{"compound": "In3P2As", "space_group": "I4/mmm", "method": "PET-MAD-S 1.6 (machine-learned potential)", "Hill-averaged shear modulus GH [GPa]": 41.30, "aggregate Young's modulus Y (VRH) [GPa]": 104.1, "c11 [GPa]": 124.0, "c12 [GPa]": 57.83, "c13 [GPa]": 34.30, "c33 [GPa]": 150.3}
{"compound": "ordered Ga0.8Al0.2As", "space_group": "Imm2", "system": "(100) surface plane, 6.0 Å slab", "method": "HSE06@PBE", "ionisation energy [eV]": 5.48}